## Zr$_{7}$B$_{10}$S$_{2}$ (P-3m1, #164)
r2SCAN results
formation energy: -1.20 eV/atom